Calculated properties

PBEsol run on α-cristobalite SiO2(101) with a single-silanol density of 4.9 nm⁻², band of the O-H stretch of weakly hydrogen-bonded OH bonded to Hf and Si (one mode per cell) at the reacting site after the step O-Hf(OMe)3* + H2S → O-Hf(OMe)2(SH)* + MeOH (earlier: Hf(OMe)4 monomer binds at O-H and loses OMe as MeOH), 1.6 nm² per periodic cell (remark: such values missed their lab check in r2SCAN+rVV10; the product may have lower forms) finished: harmonic wavenumber = 3315 cm-1